Computed values

r²SCAN+rVV10 run on Mg3Au (space group P63/mmc), (0001) surface, 8.5 Å film (remark: doubtful: it includes the strain energy of another functional's geometry) finished: surface energy = 1.0 J/m2
DFT (PBE) run on In2GaAs2Sb (space group Imm2, orthorhombic), (100) surface plane, slab thickness = 8.8 Å finished: surface energy = 0.4 J/m2
CHGNet 0.3.0 (machine-learned potential) run on GaAlPSb (space group P3m1), (11-20) surface, 8.2 Å film finished: surface energy = 0.3 J/m2
r2SCAN meta-GGA run on hexagonal Laves phase HfAl2, (10-10) surface plane, slab thickness = 4.5 Å finished: surface energy = 1.8 J/m2
CHGNet 0.3.0 (machine-learned potential) run on rock salt ScS (space group Fm-3m, cubic), (110) surface plane, slab thickness = 9.1 Å finished: surface energy = 0.4 J/m2
DFT-LDA run on chalcopyrite CuGaSe2, (110) surface plane, slab thickness = 4.0 Å (remark: doubtful: it includes the strain energy of another functional's geometry) finished: surface energy = 0.5 J/m2
PET-MAD-S 1.6 (machine-learned potential) run on Si2CGe (space group Cm), (010) surface, 5.1 Å film finished: surface energy = 1.3 J/m2
DFT-LDA run on Nb3B2 (space group P4/mbm, tetragonal), (100) surface plane, slab thickness = 12.3 Å (remark: doubtful: it includes the strain energy of another functional's geometry) finished: surface energy = 3.6 J/m2
PET-OMAD-S (machine-learned potential) run on PtPb4 (space group Ccce, orthorhombic), (001) surface plane, slab thickness = 13.4 Å finished: surface energy = 0.6 J/m2
DFT (PBE) run on TiTaRu2 (space group Pmma, orthorhombic), (100) surface plane, slab thickness = 8.9 Å finished: surface energy = 2.2 J/m2
r2SCAN meta-GGA run on LaRhSi3 (space group I4mm, tetragonal), (100) surface plane, slab thickness = 6.4 Å finished: surface energy = 1.2 J/m2
DFT-LDA run on Si3C (space group Imm2, orthorhombic), (110) surface plane, slab thickness = 16.1 Å (remark: doubtful: it includes the strain energy of another functional's geometry) finished: surface energy = 1.7 J/m2
DFT-LDA run on HfSiSe (space group P4/nmm, tetragonal), (100) surface plane, slab thickness = 5.4 Å (remark: doubtful: it includes the strain energy of another functional's geometry) finished: surface energy = 2.0 J/m2
DFT (PBEsol) run on delafossite AuAlO2 (space group R-3m, rhombohedral), (11-20) surface plane, slab thickness = 7.2 Å finished: surface energy = 1.4 J/m2
r2SCAN meta-GGA run on FeCoNi2 (space group Pmm2, orthorhombic), (110) surface plane, slab thickness = 6.1 Å (remark: doubtful: it includes the strain energy of another functional's geometry) finished: surface energy = 2.1 J/m2
r2SCAN meta-GGA run on ThOSe (space group P4/nmm, tetragonal), (100) surface plane, slab thickness = 4.0 Å finished: surface energy = 0.6 J/m2
DFT (PBEsol) run on BiS2 (space group C2/m, monoclinic), (001) surface plane, slab thickness = 13.2 Å finished: surface energy = 0.2 J/m2
r²SCAN+rVV10 run on tetragonal Fe2As, (100) surface plane, slab thickness = 9.2 Å (remark: doubtful: it includes the strain energy of another functional's geometry) finished: surface energy = 1.5 J/m2
PET-OMat-S (machine-learned potential) run on InGaSb2 (space group Pmn21, orthorhombic), (100) surface plane, slab thickness = 4.5 Å finished: surface energy = 0.3 J/m2
DFT (PBE) run on Tl (space group Im-3m), (111) surface, 12.6 Å film (remark: doubtful) finished: surface energy = 0.2 J/m2 [measured: Tl (phase not stated): mean surface energy = 0.562 J/m² (525 to 559 K)]
PET-MAD-S 1.6 (machine-learned potential) run on TiPtSi2 (space group Pmn21, orthorhombic), (100) surface plane, slab thickness = 5.3 Å finished: surface energy = 1.6 J/m2
r2SCAN meta-GGA run on AlNbO4 (space group Pbcn, orthorhombic), (010) surface plane, slab thickness = 5.6 Å finished: surface energy = 0.9 J/m2
r²SCAN+rVV10 run on rock salt PbSe (space group Fm-3m, cubic), (110) surface plane, slab thickness = 6.6 Å (remark: doubtful: it includes the strain energy of another functional's geometry) finished: surface energy = 0.7 J/m2
DFT (PBE) run on WN2 (space group P-6m2), (11-20) surface, 7.2 Å film (remark: doubtful: it includes the strain energy of another functional's geometry) finished: surface energy = 3.6 J/m2